Task: estimate the r2SCAN+SOC result for Sc3Zn2In (space group P4/mmm).
Answer: density of states within about 0.2 eV of the Fermi energy 0.660 states/eV per atom

Q: What does r²SCAN give for the (10-10) surface of TiCoAl (space group P-62m) (13.9 Å film)?
A: The mean nearest-neighbour distance is 2.436 Å, the distance between the top and bottom atomic planes of the slab is 12.40 Å and the shortest interatomic distance is 2.352 Å.

Task: estimate the GGA-PBEsol result for a (100)-oriented NbPt₆Ni₂ surface (space group C2/m, No. 12) (22.0 Å thin film).
Answer: work function Φ 5.18 eV

Q: What does HSE give for Ru₆GeSi₅ (space group Pmmm, No. 47)?
A: The density of states within about 0.4 eV of the Fermi energy is 0.116 states/eV per atom.